Computed values

crystal & case & method & remark & result \\
\hline
vacancy of Mo beside O on S's site in free-standing monolayer 2H-MoS2 & - & HSE06 hybrid DFT & the spin is unsure; such sites, shapes and spins missed their lab check & total magnetic moment (spin only) in charge state +1 3 μB \\
PFO(a) → PO(a) + F(a) on the Mo(110) facet & - & RPBE//rev-vdW-DF2 & not checked against measurements & reaction energy with each species adsorbed separately -0.54 eV \\
non-crystalline In2O3 & O atom (neighbours In at 2.07 Å (which has 5 O), In at 2.08 Å (6 O), In at 2.10 Å (5 O); 2.94 Å from the defect) at an O vacancy (charge +2; the missing O was bonded to 3 In; nearest metals In at 2.4 Å, In at 2.6 Å, In at 2.8 Å, In at 3.8 Å and In at 3.9 Å) & LAK with a full core hole on r²SCAN geometries & such values missed their lab check; a learned potential made the glass & ΔE_onset (O K-edge XAS, relative to the same atom without the defect) -0.31 eV; O K-edge XANES centroid shift (same atom, with defect minus without) -0.07 eV \\
gaseous Pt(MeCp)Me & name: methyl(methylcyclopentadienyl)platinum & r²SCAN-D4//ωB97X-D3(BJ) & not checked against measurements; lacks the spin-orbit correction & vertical electron detachment energy of the rearranged anion 2.15 eV \\
amorphous Al2O3 bearing 7.2 OH groups per square nanometer & N atom (in C12H33HfN4; bonded to H, 2 C and Hf; donating an H bond to O) of reacted Hf(NEtMe)4 (turned into C12H33HfN4 (with H from the slab, on O)), areal coverage of 0.45 per square nanometer & HSE06 ΔSCF on r²SCAN+rVV10 geometries & not checked against measurements; one small patch, and a learned potential made the glass; the surface is metastable, as it has a lower form; other products may be lower & change in N 1s binding energy from its value for N bonded to 2 C and one Hf in tetrakis(ethylmethylamido)hafnium(IV) vapour 1.99 eV \\
rock-salt MgO supercell with 3 of its 16 Mg atoms replaced by Be & one SQS supercell relaxed to zero stress, P1 symmetry, apc ≤ bpc ≤ cpc, monodomain, fixed-strain response at T = 0 K & DFT (PBEsol) & not checked against measurements; r2SCAN+rVV10 misses the rise in permittivity seen in real (Be,Mg)O films & dielectric constant along b between fields of ±1 MV/cm 10.8; induced dielectric polarization P_ind (E ∥ b, 1 MV/cm) 0.87 μC/cm2; energy storage density at 1 MV/cm along b 0.43 J/cm³ \\
slab model of the orthorhombic Pbcn HfO2 (111) surface (free-standing, 5 cation layers) & indices based on a 4.9 × 5.7 × 5.2 Å unit cell, -3% in-plane biaxial strain, no adsorbates & r²SCAN+rVV10 & not checked against measurements; the film left that phase as it relaxed, and what it became depends on the search & effective coordination number in cation layer 1 from the surface, averaged over both faces 5.5; effective coordination number in cation layer 2 from the surface, averaged over both faces 6.5; effective coordination number in cation layer 3 from the surface, averaged over both faces 6.4 \\
reaction TiCl3Br(g) + e⁻ → TiCl3⁺(g) + Br(g) + 2e⁻ & - & r²SCAN-D4//ωB97X-D3(BJ) & not checked against measurements & reaction threshold energy from thermochemistry at 0 K 12.19 eV \\